Relaxed structures from a DFT study of interstitial Ti in InAl3P4 (P-43m)

They can include metastable forms and reference structures, such as a clean host or a free molecule. Learned potentials proposed many of the starting structures, and made any amorphous part.

A periodic cell (Al18In6P24Ti, charge +4), relaxed in r2SCAN with forces of up to 0.18 eV/Å left:
49
Lattice="-5.5794 -5.5794 5.5794 -5.5794 5.5794 5.5794 -5.5794 0 -11.1589" pbc="T T T"
P -7.108 1.413 -7.03
Al -8.394 -2.802 -5.782
In -5.497 0.088 -5.691
Al -8.42 2.782 -5.604
P -9.752 1.458 -4.17
P -9.726 -4.153 -4.143
P -7.037 -1.465 -4.146
Al -11.372 -2.8 -2.818
Ti -8.382 -2.803 -2.804
Al -2.777 -0.016 -2.779
Al -8.385 0.174 -2.802
Al -11.181 2.782 -2.833
Al -5.586 2.784 -2.772
P -7.041 -4.152 -1.458
P -9.729 -1.47 -1.458
P -12.611 1.414 -1.519
P -4.099 -1.444 -1.428
P -7.017 1.458 -1.435
P -9.74 4.054 -1.441
In -5.573 -0.012 0.003
Al -8.345 2.783 0.002
In -11.261 0.086 0.08
Al -8.374 -2.801 0.178
P -12.605 -1.523 1.414
P -9.657 1.414 1.428
P -4.146 1.453 1.437
P -9.739 -4.165 1.496
P -1.479 -1.46 1.466
P -7.017 -1.44 1.471
P -7.06 4.118 1.459
Al -2.839 -0.011 2.742
Al -5.596 -2.814 2.777
Al -13.962 -0.196 2.777
Al -8.346 -0.01 2.813
Al -10.975 2.779 2.791
Al -5.593 2.763 2.776
P -7.056 -4.108 4.112
P -9.704 -1.464 4.088
P -4.17 -1.444 4.08
P -7.04 1.456 4.118
P -4.126 4.114 4.095
In -5.714 5.454 5.446
In -5.611 -0.012 5.545
Al -8.407 -2.813 5.565
Al -8.358 2.765 5.573
In -11.049 -0.126 5.683
P -7.086 -1.438 6.982
P -9.715 1.471 7.025
Al -8.412 -0.016 8.333

A periodic cell (Al18In6P24Ti, atomic moments summing to 2.1 μB), relaxed in r2SCAN:
49
Lattice="-5.5794 -5.5794 5.5794 -5.5794 5.5794 5.5794 -5.5794 0 -11.1589" pbc="T T T"
P -7.041 1.45 -7.031
Al -8.367 -2.756 -5.582
In -11.157 0 -5.576
In -5.575 0 -5.591
Al -8.37 2.771 -5.581
P -9.752 -4.118 -4.108
P -7.024 -1.448 -4.132
P -9.698 1.45 -4.129
Al -11.188 -2.782 -2.775
Al -5.583 -2.788 -2.8
Al -8.35 0.009 -2.805
Al -2.803 -0.002 -2.806
Al -11.13 2.798 -2.808
Al -5.546 2.772 -2.777
P -7.019 -4.118 -1.451
P -9.662 -1.481 -1.489
P -4.125 -1.455 -1.466
P -12.562 1.464 -1.48
P -7.03 1.46 -1.457
P -9.697 4.118 -1.455
Al -8.348 -2.791 0
Ti -13.947 -0.007 -0.008
In -11.004 -0.01 -0.002
In -5.578 -0.005 -0.008
In -0.153 -0.015 -0.009
Al -8.356 2.8 -0.007
P -9.697 -4.122 1.436
P -4.13 1.455 1.45
P -7.04 4.135 1.448
P -12.554 -1.467 1.486
P -7.029 -1.451 1.459
P -1.493 -1.481 1.485
P -9.663 1.478 1.475
Al -5.576 -2.789 2.795
Al -13.938 -0.001 2.838
Al -8.353 -0.001 2.8
Al -2.807 0.009 2.799
Al -5.611 2.769 2.77
P -7.075 -4.102 4.101
P -4.13 -1.452 4.123
P -9.692 -1.448 4.126
P -7.039 1.456 4.14
P -4.184 4.112 4.084
Al -8.38 -2.781 5.584
In -11.155 -0.007 5.575
Al -8.387 2.787 5.577
P -7.037 -1.457 7.028
P -9.719 1.463 7.025
Al -8.379 -0.001 8.315

A periodic cell (Al18In6P24Ti, charge -2, atomic moments summing to 1.4 μB), relaxed in r2SCAN:
49
Lattice="-5.5794 -5.5794 5.5794 -5.5794 5.5794 5.5794 -5.5794 0 -11.1589" pbc="T T T"
P -7.051 1.454 -7.02
Al -8.368 -2.746 -5.581
In -11.154 -0.005 -5.573
In -5.579 -0.006 -5.596
Al -8.37 2.81 -5.584
P -9.734 -4.094 -4.1
P -7.02 -1.446 -4.124
P -9.691 1.456 -4.143
Al -11.185 -2.805 -2.78
Al -8.356 0.009 -2.808
Al -2.791 0.002 -2.806
Al -11.135 2.776 -2.801
P -7.016 -4.115 -1.457
P -9.666 -1.486 -1.494
P -4.117 -1.451 -1.466
P -12.581 1.488 -1.482
P -7.026 1.459 -1.462
P -9.704 4.11 -1.455
Al -8.352 -2.791 -0.008
Ti -13.947 0.007 -0.006
In -11.048 -0.039 -0.017
In -5.575 -0.003 -0.008
In -0.11 -0.036 0.003
Al -8.361 2.793 -0.014
P -9.693 -4.127 1.433
P -7.042 4.133 1.443
P -12.575 -1.46 1.523
P -1.487 -1.485 1.487
P -7.036 -1.446 1.457
P -9.679 1.463 1.455
P -4.132 1.456 1.456
Al -11.129 -2.793 2.783
Al -5.581 -2.788 2.799
Al -13.951 -0.001 2.84
Al -8.365 0.002 2.799
Al -2.801 0.006 2.801
Al -11.156 2.789 2.774
Al -5.61 2.783 2.789
P -4.167 4.117 4.049
P -7.058 -4.115 4.117
P -9.691 -1.449 4.129
P -4.134 -1.45 4.118
P -7.045 1.452 4.142
Al -8.374 -2.787 5.589
In -11.153 -0.002 5.576
Al -8.383 2.787 5.585
P -7.03 -1.467 7.027
P -9.718 1.465 7.036
Al -8.364 -0.007 8.318

A periodic cell (Al18In6P24Ti, charge -2, atomic moments summing to 2.2 μB), relaxed in r2SCAN:
49
Lattice="-5.5794 -5.5794 5.5794 -5.5794 5.5794 5.5794 -5.5794 0 -11.1589" pbc="T T T"
P -7.043 -1.465 -9.692
P -7.044 1.443 -7.03
Al -8.368 -2.789 -5.581
In -11.163 -0.002 -5.569
In -5.568 -0.003 -5.599
Al -8.372 2.75 -5.58
P -9.738 -4.056 -4.064
P -7.024 -1.447 -4.135
P -9.697 1.444 -4.128
Al -11.204 -2.786 -2.779
Al -8.358 0.004 -2.797
Al -2.781 -0.012 -2.802
Al -11.116 2.794 -2.802
P -7.014 -4.111 -1.46
P -9.689 -1.467 -1.474
P -4.113 -1.459 -1.466
P -12.582 1.524 -1.521
P -7.021 1.45 -1.458
P -9.674 4.141 -1.472
Al -8.364 -2.786 -0.013
Ti -13.946 -0.021 -0.005
In -11.092 0.007 -0.011
In -5.578 -0.023 -0.008
In -0.064 0.012 0.001
Al -8.363 2.8 -0.024
P -9.682 -4.137 1.439
P -7.036 4.124 1.441
P -12.579 -1.521 1.506
P -7.04 -1.454 1.461
P -4.137 1.446 1.451
P -9.679 1.467 1.451
Al -11.131 -2.799 2.778
Al -5.576 -2.786 2.806
Al -13.928 0.029 2.79
Al -8.375 -0.011 2.794
Al -2.798 0.003 2.791
Al -11.159 2.795 2.767
Al -5.605 2.778 2.795
P -7.06 -4.111 4.121
P -9.697 -1.458 4.132
P -4.129 -1.45 4.127
P -7.053 1.441 4.135
P -4.159 4.058 4.069
Al -8.374 -2.781 5.6
In -11.155 -0.007 5.574
Al -8.369 2.792 5.59
P -7.06 -1.437 7.042
P -9.721 1.469 7.033
Al -8.389 0.026 8.363

A periodic cell (Al18In6P24Ti, charge -4, atomic moments summing to 2.2 μB), relaxed in r2SCAN:
49
Lattice="-5.5794 -5.5794 5.5794 -5.5794 5.5794 5.5794 -5.5794 0 -11.1589" pbc="T T T"
Al -8.373 0.008 -8.355
P -7.046 1.465 -7.021
Al -8.367 -2.76 -5.582
In -11.163 -0.002 -5.565
In -5.572 -0.002 -5.606
Al -8.367 2.815 -5.583
P -9.729 -4.024 -4.065
P -7.02 -1.44 -4.13
P -9.692 1.465 -4.145
Al -11.199 -2.766 -2.777
Al -13.957 0.022 -2.779
Al -8.363 0.012 -2.81
Al -2.785 0.002 -2.796
Al -11.118 2.812 -2.807
P -7.014 -4.122 -1.464
P -9.672 -1.461 -1.475
P -4.114 -1.475 -1.473
P -7.018 1.446 -1.459
P -12.589 1.558 -1.524
P -9.674 4.149 -1.474
Al -8.352 -2.802 -0.012
Ti -13.942 0.016 -0.005
In -11.119 -0.031 -0.014
In -5.578 -0.016 -0.008
In -0.038 -0.024 0.002
Al -8.365 2.782 -0.027
P -9.678 -4.138 1.436
P -9.683 1.451 1.436
P -7.051 4.117 1.434
P -12.591 -1.537 1.549
P -7.038 -1.472 1.466
P -1.48 -1.46 1.468
P -4.143 1.442 1.455
Al -11.109 -2.815 2.795
Al -5.583 -2.811 2.813
Al -13.939 0.029 2.777
Al -8.371 0.005 2.79
Al -11.152 2.769 2.762
Al -5.628 2.765 2.781
P -4.15 4.043 4.032
P -7.055 -4.127 4.137
P -9.679 -1.465 4.135
P -4.135 -1.443 4.123
P -7.059 1.442 4.138
Al -8.375 -2.801 5.603
In -11.153 0 5.573
Al -8.384 2.776 5.589
P -7.063 -1.431 7.045
P -9.721 1.456 7.041

A periodic cell (Al18In6P24Ti, charge -3, atomic moments summing to 1.9 μB), relaxed in r2SCAN:
49
Lattice="-5.5794 -5.5794 5.5794 -5.5794 5.5794 5.5794 -5.5794 0 -11.1589" pbc="T T T"
Al -8.375 0.001 -8.36
P -7.044 1.451 -7.027
Al -8.367 -2.772 -5.582
In -11.162 -0.009 -5.565
In -5.57 -0.01 -5.603
Al -8.371 2.779 -5.582
P -9.738 -4.049 -4.07
P -7.023 -1.446 -4.132
P -9.697 1.452 -4.133
Al -11.198 -2.777 -2.782
Al -8.361 0.003 -2.804
Al -2.779 -0.001 -2.803
Al -11.122 2.802 -2.8
P -7.016 -4.117 -1.462
P -9.679 -1.469 -1.476
P -4.114 -1.459 -1.469
P -12.58 1.531 -1.517
P -7.022 1.45 -1.462
P -9.674 4.138 -1.472
Al -8.356 -2.793 -0.012
Ti -13.946 -0.007 -0.005
In -11.099 -0.02 -0.015
In -5.576 -0.011 -0.009
In -0.059 -0.014 0.003
Al -8.364 2.791 -0.025
P -9.682 -4.136 1.436
P -9.684 1.46 1.445
P -7.04 4.123 1.438
P -12.582 -1.514 1.52
P -7.036 -1.453 1.46
P -1.473 -1.466 1.47
P -4.137 1.447 1.456
Al -11.128 -2.798 2.776
Al -5.577 -2.794 2.807
Al -13.939 0.024 2.783
Al -8.374 -0.001 2.793
Al -11.159 2.785 2.766
Al -5.61 2.779 2.797
P -7.055 -4.117 4.128
P -9.691 -1.458 4.131
P -4.132 -1.449 4.125
P -7.054 1.442 4.14
P -4.16 4.063 4.057
Al -8.374 -2.789 5.6
In -11.153 -0.002 5.573
Al -8.376 2.786 5.59
P -7.062 -1.439 7.043
P -9.719 1.463 7.037
Al -8.38 0.018 8.373

A periodic cell (Al18In6P24Ti, charge -3, atomic moments summing to 2.4 μB), relaxed in r2SCAN:
49
Lattice="-5.5794 -5.5794 5.5794 -5.5794 5.5794 5.5794 -5.5794 0 -11.1589" pbc="T T T"
P -7.049 1.454 -7.024
Al -8.368 -2.785 -5.582
In -11.164 0.007 -5.569
In -5.568 0.005 -5.603
Al -8.369 2.782 -5.582
P -9.732 -4.037 -4.059
P -7.023 -1.441 -4.136
P -9.69 1.454 -4.137
Al -11.207 -2.777 -2.775
Al -8.359 0.01 -2.801
Al -2.788 -0.006 -2.794
Al -11.111 2.801 -2.808
P -7.014 -4.115 -1.46
P -9.687 -1.459 -1.475
P -4.114 -1.474 -1.468
P -7.015 1.447 -1.458
P -12.586 1.543 -1.528
P -9.672 4.15 -1.474
Al -8.362 -2.793 -0.014
Ti -13.944 -0.006 -0.006
In -11.108 0.003 -0.009
In -5.581 -0.026 -0.006
In -0.047 0.007 -0.003
Al -8.361 2.791 -0.027
P -9.678 -4.138 1.439
P -9.678 1.465 1.446
P -7.049 4.119 1.439
P -12.583 -1.541 1.528
P -7.041 -1.472 1.466
P -1.465 -1.458 1.466
P -4.144 1.441 1.452
Al -11.112 -2.814 2.797
Al -5.579 -2.801 2.812
Al -13.927 0.032 2.782
Al -8.372 -0.005 2.789
Al -2.797 0.008 2.795
Al -11.157 2.782 2.764
Al -5.623 2.764 2.78
P -4.151 4.039 4.048
P -7.061 -4.117 4.128
P -9.684 -1.463 4.136
P -4.131 -1.445 4.128
P -7.06 1.441 4.133
Al -8.378 -2.793 5.603
In -11.156 -0.005 5.575
Al -8.374 2.784 5.59
P -7.062 -1.429 7.041
P -9.722 1.463 7.035
Al -8.388 0.029 8.37

A periodic cell (Al18In6P24Ti, charge -1, atomic moments summing to 0.8 μB), relaxed in r2SCAN:
49
Lattice="-5.5794 -5.5794 5.5794 -5.5794 5.5794 5.5794 -5.5794 0 -11.1589" pbc="T T T"
P -7.03 1.432 -7.043
Al -8.368 -2.7 -5.581
In -5.563 -0.008 -5.597
Al -8.369 2.727 -5.583
P -9.729 -4.119 -4.124
P -7.013 -1.435 -4.119
P -9.71 1.435 -4.118
P -12.641 4.092 -4.09
Al -11.183 -2.798 -2.794
Al -8.353 0.008 -2.793
Al -2.796 0.003 -2.808
Al -11.137 2.78 -2.788
P -7.014 -4.11 -1.458
P -9.672 -1.49 -1.494
P -4.115 -1.449 -1.462
P -12.587 1.463 -1.46
P -7.027 1.465 -1.46
P -9.691 4.113 -1.459
Al -8.353 -2.79 -0.008
Ti -13.944 0.012 -0.007
In -11.018 -0.028 0.001
In -5.577 0 -0.009
In -0.14 -0.025 -0.014
Al -8.351 2.801 -0.008
P -9.694 -4.125 1.431
P -12.59 -1.47 1.474
P -7.036 -1.444 1.454
P -9.668 1.475 1.464
P -4.133 1.46 1.454
P -7.03 4.138 1.453
Al -11.136 -2.799 2.777
Al -5.585 -2.786 2.795
Al -13.932 0.002 2.838
Al -8.359 0.004 2.8
Al -2.804 0.005 2.788
Al -11.152 2.793 2.779
Al -5.601 2.779 2.796
P -7.071 -4.103 4.11
P -9.702 -1.443 4.117
P -4.141 -1.438 4.112
P -7.042 1.455 4.144
P -4.15 4.109 4.102
Al -8.387 -2.778 5.583
In -11.154 0.002 5.575
In -5.589 -0.006 5.587
Al -8.38 2.788 5.585
P -7.045 -1.464 7.03
P -9.721 1.47 7.034
Al -8.385 -0.003 8.318

A periodic cell (Al18In6P24Ti, charge -1, atomic moments summing to 1.7 μB), relaxed in r2SCAN:
49
Lattice="-5.5794 -5.5794 5.5794 -5.5794 5.5794 5.5794 -5.5794 0 -11.1589" pbc="T T T"
P -7.057 -1.479 -9.673
P -7.049 1.445 -7.022
Al -8.369 -2.779 -5.58
In -11.158 0.004 -5.576
In -5.574 0.002 -5.593
Al -8.371 2.769 -5.58
P -9.744 -4.112 -4.092
P -7.028 -1.448 -4.135
P -9.693 1.445 -4.135
Al -11.191 -2.809 -2.777
Al -5.582 -2.779 -2.807
Al -8.352 0.01 -2.801
Al -2.797 -0.006 -2.803
Al -11.128 2.772 -2.806
P -7.012 -4.107 -1.453
P -9.678 -1.48 -1.493
P -4.117 -1.456 -1.463
P -12.574 1.47 -1.493
P -7.025 1.46 -1.459
P -9.7 4.116 -1.458
Al -8.359 -2.783 -0.01
Ti -13.946 -0.012 -0.007
In -11.029 -0.002 -0.01
In -5.579 -0.014 -0.008
In -0.126 -0.004 -0.001
Al -8.36 2.801 -0.014
P -9.691 -4.125 1.436
P -7.041 4.134 1.447
P -12.568 -1.469 1.5
P -7.036 -1.451 1.458
P -9.67 1.476 1.468
P -4.134 1.454 1.45
Al -11.129 -2.797 2.79
Al -5.576 -2.78 2.802
Al -13.936 0.009 2.846
Al -8.36 -0.006 2.797
Al -2.804 0.009 2.796
Al -5.606 2.779 2.782
P -7.067 -4.104 4.107
P -4.127 -1.451 4.128
P -9.692 -1.449 4.128
P -7.044 1.455 4.137
P -4.168 4.11 4.07
Al -8.377 -2.78 5.59
In -11.156 -0.01 5.575
Al -8.375 2.793 5.586
P -7.032 -1.461 7.029
P -9.725 1.473 7.027
Al -8.38 0.008 8.306

A periodic cell (Al18In6P24Ti, charge -1, atomic moments summing to 2.5 μB), relaxed in r2SCAN:
49
Lattice="-5.5794 -5.5794 5.5794 -5.5794 5.5794 5.5794 -5.5794 0 -11.1589" pbc="T T T"
P -7.043 1.449 -7.031
Al -8.367 -2.767 -5.582
In -11.16 -0.003 -5.571
In -5.572 -0.004 -5.596
Al -8.37 2.769 -5.581
P -9.741 -4.056 -4.073
P -7.025 -1.445 -4.132
P -9.695 1.45 -4.13
Al -11.203 -2.768 -2.778
Al -8.361 0.001 -2.799
Al -2.785 -0.007 -2.801
Al -11.116 2.81 -2.805
P -7.019 -4.119 -1.456
P -9.684 -1.469 -1.472
P -4.12 -1.46 -1.467
P -12.577 1.522 -1.515
P -7.023 1.451 -1.46
P -9.678 4.138 -1.463
Al -8.356 -2.79 -0.007
Ti -13.946 -0.01 -0.005
In -11.084 -0.007 -0.009
In -5.578 -0.012 -0.007
In -0.073 -0.004 0
Al -8.363 2.791 -0.019
P -9.683 -4.135 1.438
P -7.04 4.123 1.439
P -12.574 -1.513 1.511
P -7.032 -1.456 1.461
P -1.47 -1.467 1.466
P -4.136 1.447 1.454
P -9.682 1.464 1.456
Al -11.123 -2.806 2.788
Al -5.574 -2.792 2.803
Al -13.938 0.018 2.796
Al -8.37 -0.005 2.793
Al -2.796 0.001 2.794
Al -11.163 2.788 2.772
Al -5.614 2.773 2.785
P -7.057 -4.115 4.118
P -9.691 -1.459 4.132
P -4.13 -1.447 4.124
P -7.052 1.444 4.136
P -4.165 4.066 4.064
Al -8.374 -2.789 5.595
In -11.155 -0.005 5.574
Al -8.378 2.788 5.583
P -7.057 -1.439 7.034
P -9.718 1.461 7.031
Al -8.38 0.015 8.356

A periodic cell (Al18In6P24Ti, charge +1, atomic moments summing to 1.7 μB), relaxed in r2SCAN:
49
Lattice="-5.5794 -5.5794 5.5794 -5.5794 5.5794 5.5794 -5.5794 0 -11.1589" pbc="T T T"
P -7.026 1.425 -7.047
Al -8.363 -2.696 -5.584
In -5.563 0 -5.581
Al -8.369 2.69 -5.582
P -9.73 -4.118 -4.122
P -7.009 -1.441 -4.121
P -9.711 1.426 -4.112
Al -11.189 -2.772 -2.773
Al -8.344 0.002 -2.792
Al -2.805 0.001 -2.802
Al -11.129 2.807 -2.81
P -9.66 -1.488 -1.488
P -4.124 -1.45 -1.462
P -12.585 1.456 -1.473
P -7.028 1.464 -1.46
P -7.016 -4.114 -1.449
P -9.703 4.107 -1.441
Al -8.344 -2.792 0.007
Ti -13.947 -0.001 -0.005
In -10.994 -0.006 -0.011
In -5.579 -0.003 -0.007
In -0.164 -0.008 0.001
Al -8.345 2.795 0.003
P -9.697 -4.116 1.439
P -12.592 -1.458 1.461
P -1.496 -1.486 1.484
P -7.03 -1.446 1.457
P -9.666 1.476 1.473
P -4.132 1.461 1.451
P -7.036 4.143 1.453
Al -11.12 -2.808 2.808
Al -5.585 -2.79 2.787
Al -8.349 0.005 2.797
Al -2.814 0.004 2.787
Al -11.152 2.79 2.787
Al -5.616 2.771 2.763
Al -13.949 0.003 2.879
P -7.072 -4.103 4.103
P -9.696 -1.438 4.117
P -4.142 -1.445 4.113
P -7.034 1.464 4.139
P -4.147 4.114 4.118
Al -8.393 -2.784 5.573
In -11.158 -0.007 5.572
In -5.586 -0.001 5.573
Al -8.391 2.786 5.571
P -7.033 -1.469 7.013
P -9.725 1.464 7.022
Al -8.371 0.002 8.273

A periodic cell (Al18In6P24Ti, charge +3, atomic moments summing to 0.7 μB), relaxed in r2SCAN:
49
Lattice="-5.5794 -5.5794 5.5794 -5.5794 5.5794 5.5794 -5.5794 0 -11.1589" pbc="T T T"
P -7.021 1.417 -7.06
Al -8.361 -2.64 -5.583
In -5.565 0.001 -5.568
Al -8.369 2.643 -5.586
P -9.709 -4.146 -4.14
P -7.008 -1.443 -4.108
P -9.711 1.421 -4.105
Al -5.57 -2.786 -2.775
Al -11.218 -2.743 -2.768
Al -8.329 0.009 -2.788
Al -2.816 -0.003 -2.8
Al -11.099 2.834 -2.825
Al -5.512 2.748 -2.747
P -9.646 -1.507 -1.505
P -4.127 -1.444 -1.458
P -7.029 1.477 -1.462
P -7.016 -4.118 -1.444
P -15.281 -1.439 -1.44
P -12.608 1.444 -1.445
P -9.7 4.103 -1.421
Al -8.335 -2.795 0.019
Ti -13.946 0.005 -0.003
In -10.918 -0.007 -0.015
In -5.579 0.003 -0.006
In -0.239 -0.02 -0.002
Al -8.331 2.791 0.017
P -9.699 -4.115 1.434
P -12.617 -1.438 1.424
P -1.513 -1.507 1.499
P -7.028 -1.441 1.452
P -9.663 1.483 1.488
P -4.131 1.471 1.458
P -7.032 4.151 1.461
Al -5.645 2.747 2.741
Al -5.589 -2.787 2.77
Al -8.34 -0.004 2.795
Al -2.828 0.006 2.785
Al -13.956 0.008 2.922
P -7.075 -4.096 4.09
P -4.147 -1.45 4.106
P -9.7 -1.434 4.113
P -7.036 1.462 4.141
Al -8.405 -2.789 5.564
In -11.155 -0.013 5.575
In -5.586 0.003 5.56
Al -8.401 2.78 5.556
P -7.035 -1.467 6.992
P -9.722 1.462 7.021
Al -8.365 0.005 8.235

A periodic cell (Al18In6P24Ti, charge +3, atomic moments summing to 0.6 μB), relaxed in r2SCAN with forces of up to 0.10 eV/Å left:
49
Lattice="-5.5794 -5.5794 5.5794 -5.5794 5.5794 5.5794 -5.5794 0 -11.1589" pbc="T T T"
P -7.093 1.412 -7.032
Al -8.396 -2.776 -5.744
In -5.493 0.069 -5.677
Al -8.413 2.774 -5.602
P -9.743 -4.176 -4.152
P -6.997 -1.457 -4.174
P -9.746 1.451 -4.159
Al -11.346 -2.791 -2.816
Ti -8.384 -2.8 -2.804
Al -2.777 -0.019 -2.789
Al -8.383 0.12 -2.811
Al -11.186 2.775 -2.825
Al -5.586 2.776 -2.777
P -12.629 1.426 -1.504
P -7.024 -4.177 -1.449
P -9.754 -1.466 -1.428
P -4.1 -1.446 -1.434
P -7.029 1.449 -1.447
P -9.735 4.049 -1.446
In -5.576 -0.01 -0.004
Al -8.351 2.776 0.001
Al -8.37 -2.79 0.148
In -11.265 0.072 0.07
P -12.611 -1.523 1.421
P -9.67 1.414 1.433
P -4.145 1.454 1.438
P -7.049 4.121 1.444
P -9.724 -4.156 1.487
P -1.475 -1.463 1.461
P -7.018 -1.438 1.469
Al -2.831 -0.011 2.746
Al -5.596 -2.812 2.777
Al -13.961 -0.18 2.783
Al -8.356 -0.013 2.809
Al -11.006 2.794 2.782
Al -5.596 2.769 2.774
P -7.061 -4.112 4.105
P -9.708 -1.47 4.092
P -4.17 -1.439 4.082
P -7.046 1.457 4.115
P -4.132 4.11 4.104
In -5.611 -0.007 5.549
In -5.694 5.488 5.473
Al -8.404 -2.812 5.562
In -11.065 -0.082 5.648
Al -8.364 2.767 5.576
P -7.085 -1.438 6.987
P -9.706 1.468 7.034
Al -8.41 -0.016 8.345

A periodic cell (Al18In6P24Ti, charge +2, atomic moments summing to 1.5 μB), relaxed in r2SCAN with forces of up to 0.13 eV/Å left:
49
Lattice="-5.5794 -5.5794 5.5794 -5.5794 5.5794 5.5794 -5.5794 0 -11.1589" pbc="T T T"
P -7.041 1.428 -7.044
Al -8.423 -2.745 -5.58
In -11.135 -0.004 -5.561
In -5.597 -0.021 -5.613
Al -8.334 2.76 -5.589
P -9.691 -4.127 -4.124
P -12.594 -1.459 -4.123
P -7.04 -1.465 -4.127
P -9.678 1.453 -4.11
Al -11.168 -2.828 -2.773
Al -8.387 -0.034 -2.779
Al -2.76 -0.007 -2.773
Al -11.14 2.839 -2.849
Al -5.637 2.613 -2.66
P -12.735 1.585 -1.593
P -4.126 -1.47 -1.482
P -9.684 4.111 -1.463
P -9.73 -1.469 -1.37
P -15.242 -1.447 -1.441
P -7.094 1.379 -1.389
In -11.354 0.21 -0.209
Al -8.247 -2.951 -0.082
In -16.72 -0.002 -0.01
In -5.543 -0.026 0.008
Al -8.378 2.784 0.015
P -9.704 -4.142 1.448
P -12.508 -1.468 1.431
P -7.054 -1.476 1.446
Ti -9.773 -1.396 1.386
P -1.46 -1.423 1.434
P -9.714 1.385 1.436
P -4.125 1.462 1.446
P -7.033 4.107 1.456
Al -5.587 -2.823 2.798
Al -13.937 -0.032 2.754
Al -2.798 0.002 2.775
Al -11.148 2.784 2.761
Al -5.54 2.814 2.793
Al -8.242 0.1 2.892
P -7.018 -4.144 4.124
P -9.679 -1.484 4.097
P -4.155 -1.438 4.095
P -12.552 1.381 4.051
P -6.975 1.518 4.18
Al -8.325 -2.824 5.58
In -11.151 -0.04 5.576
Al -8.377 2.816 5.588
P -9.728 1.455 6.996
Al -8.404 -0.016 8.312

A periodic cell (Al18In6P24Ti, charge +2, atomic moments summing to 1.5 μB), relaxed in r2SCAN with forces of up to 0.14 eV/Å left:
49
Lattice="-5.5794 -5.5794 5.5794 -5.5794 5.5794 5.5794 -5.5794 0 -11.1589" pbc="T T T"
P -7.054 1.478 -7.027
P -9.766 4.081 -6.968
In -11.157 -5.528 -5.576
Al -8.343 -2.807 -5.568
In -5.596 0.053 -5.546
Al -8.389 2.788 -5.542
P -9.712 -4.097 -4.114
P -7.064 -1.427 -4.139
P -9.809 1.443 -4.122
Al -11.162 -2.757 -2.766
Al -5.616 -2.77 -2.805
Al -8.408 -0.001 -2.773
Al -2.794 0.056 -2.808
Al -5.607 2.802 -2.79
Al -14.054 -0.101 -2.676
Al -11.079 2.96 -2.65
P -4.198 -1.358 -1.517
P -12.58 1.443 -1.471
P -7.086 1.489 -1.47
P -7.02 -4.091 -1.429
P -9.701 -1.458 -1.443
P -9.643 4.218 -1.38
Al -8.365 -2.765 0.016
In -11.126 -0.032 0.029
In -5.637 0.054 -0.001
Al -8.367 2.797 0.04
P -1.45 -1.444 1.446
P -9.711 -4.077 1.459
P -12.645 -1.437 1.465
P -7.04 -1.419 1.475
P -9.714 1.473 1.48
P -4.152 1.475 1.464
P -7.04 4.137 1.494
Al -5.61 -2.804 2.757
Al -8.406 -0.002 2.827
Al -2.777 0.049 2.763
Al -13.926 0.057 2.798
Al -5.617 2.785 2.819
P -4.01 -1.56 3.997
P -7.045 -4.101 4.14
P -9.73 -1.463 4.126
P -7.056 1.443 4.23
In -5.407 -0.215 5.397
Al -8.519 2.957 5.503
Al -8.401 -2.76 5.581
In -11.178 -0.031 5.564
P -7.032 -1.395 7.026
P -9.69 1.445 7.018
Ti -6.974 1.406 6.973

A periodic cell (Al18In6P24Ti, charge +1, atomic moments summing to 2 μB), relaxed in r2SCAN with forces of up to 0.13 eV/Å left:
49
Lattice="-5.5794 -5.5794 5.5794 -5.5794 5.5794 5.5794 -5.5794 0 -11.1589" pbc="T T T"
P -7.038 -1.435 -9.686
P -7.046 1.477 -7.036
Al -8.36 -2.78 -5.6
In -5.571 0.023 -5.578
Al -8.482 2.695 -5.488
P -9.665 -4.169 -4.189
P -7.048 -1.432 -4.135
P -9.759 1.409 -4.065
Al -11.081 -2.881 -2.901
Al -5.602 -2.723 -2.759
Al -8.372 -0.005 -2.763
Al -2.791 0.026 -2.791
Al -11.178 2.801 -2.772
P -7.053 -4.101 -1.473
P -9.748 -1.459 -1.455
P -12.621 1.427 -1.459
P -7.04 1.477 -1.459
P -9.704 4.137 -1.463
Ti -12.564 -1.381 -1.39
P -4.122 -1.412 -1.448
Al -8.391 -2.785 0.002
In -5.595 0.017 0.002
Al -8.332 2.849 -0.009
In -10.988 0.174 0.159
P -12.611 -1.455 1.413
P -7.063 -1.426 1.447
P -4.144 1.459 1.449
P -9.702 -4.115 1.455
P -7.015 4.161 1.466
P -9.614 1.578 1.555
Al -11.154 -2.784 2.773
Al -5.616 -2.75 2.793
Al -13.937 -0.006 2.775
Al -8.341 0.013 2.831
Al -2.813 0.025 2.782
Al -5.577 2.788 2.779
P -7.043 -4.103 4.127
P -9.711 -1.438 4.118
P -4.128 -1.448 4.121
P -7.021 1.477 4.152
In -11.181 0.016 5.547
Al -8.403 -2.795 5.581
In -5.591 -0.017 5.582
Al -8.362 2.837 5.571
In -5.603 5.567 5.553
P -7.067 -1.456 7.043
P -9.768 1.535 6.975
Al -8.485 0.108 8.256
P -9.698 -1.455 9.687
